formula, space group, case, theory, remark, result
antifluorite Li2S, Fm-3m, -, PBE0, -, theoretical band gap 5.05 eV
InYAl2N4, P3m1, +1.5% biaxial strain in the (0001) plane, GW (G0W0@PBEsol), -, theoretical smallest direct gap 2.238 eV
TlSbF6, R-3, -, PET-MAD-S 1.6 (machine-learned potential), -, bulk modulus 19 GPa
SrHOCl, C2/m, -, PBE0-1/3, -, theoretical band gap 7.93 eV
PtAg3, I4/mmm, on the lattice of PtZn3, PET-OMat-S (machine-learned potential), -, elastic constant C44 91.29 GPa; Poisson's ratio (Hill average) 0.402
C6H21BN3P, Cc, -, optPBE-vdW, -, theoretical smallest direct gap 4.673 eV
NiMo2Si2, C2/m, "+2% uniaxial strain along [001], other dimensions held", PBEsol, -, "density of states within about 0.2 eV of the Fermi level 0.577 states/eV per atom; energy relative to the unstrained cell 5.440 meV/atom; uniaxial stress, positive in tension 6.746 GPa"
Ga4BPAs4, Imm2, +2% biaxial strain in the (100) plane, vdW-DF3-opt2, -, volume 21.2 Å³/atom
Ti2Nb2WRu3, P4/mmm, -, HSE12s, doubtful: it includes the strain energy of another functional's geometry, energy relative to the P4mm order with 17% unlike pairs 94.34 meV/atom
ordered Hf0.5Zr0.5Mo3N4, Fmmm, -, SevenNet-0 (machine-learned potential), without LO-TO splitting, top optical phonon 635 cm-1
Lu5CSe4, I4/m, -, r²SCAN+SOC, -, energy of formation -1.65 eV/atom
FrCsPtH2, P4/nmm, -, r2SCAN, -, energy relative to the P4/mmm order -0.605 meV/atom
WNbSSe3, C2/m, -, rev-vdW-DF2, -, energy of formation -0.79 eV/atom
CsRuO3, R-3m, -, PBEsol, -, energy of formation -1.29 eV/atom
Ba2HfGeO6, P4/mmm, -, r2SCAN, -, energy of formation -3.06 eV/atom
InSb3S2Se2Te2, Cm, -, HSE06+D3(BJ), -, theoretical smallest direct gap 0.580 eV
CuFeBr2I2, P1, -, r²SCAN+rVV10, -, energy of formation -0.69 eV/atom
BaCo2H6, P6/mmm, -, PBEsol+SOC, -, net moment 0.26 μB/atom
GaAlSe3, Cmc2_1, +1.2% biaxial strain in the (010) plane, r²SCAN+D3(BJ), -, "hole mass (harmonic mean over directions) 0.566 m_e; energy relative to the unstrained cell 2.987 meV/atom; mean in-plane stress, positive in tension 1.799 GPa"
ScBiS3, R3c, -, PET-OMAD-S (machine-learned potential), -, volume 23.4 Å³/atom
CsScMnBr6, P312, -, HSE06, -, net moment 0.56 μB/atom
Zr8NiPtGa2, P422, -, PBEsol, -, volume 19.3 Å³/atom
Mg2Sn5S5Se2, R3m, -, PET-OMAD-S (machine-learned potential), without LO-TO splitting, top optical phonon 302 cm-1
NbCd3, Pm-3m, -, LDA, -, density of states within about 0.2 eV of the Fermi level 0.441 states/eV per atom; mean Fermi velocity 4.633 10⁵ m/s